{"formula": "a-SiO₂ with 4.1 surface OH sites per nm²", "case": "band of the antisymmetric Si-O stretch of OH bonded to Si (mixed with the Si-O stretch of O bonded to Hf and Si; 2 modes per cell) at the reacting site before the step O-H* + (O)2Hf(NEtMe)2* → (O)3Hf(NEtMe)* + HNEtMe (earlier: Hf(NEtMe)4 binds at O-H and loses NEtMe as HNEtMe, then the grafted group loses NEtMe as HNEtMe to another O-H), slab model with a cell area of 1.5 nm²", "xc": "r2SCAN+rVV10", "remark": "not checked against measurements; one small patch, and a learned potential made the glass", "infrared intensity I⊥ (per cell, field perpendicular to the surface plane) [km/mol]": 370}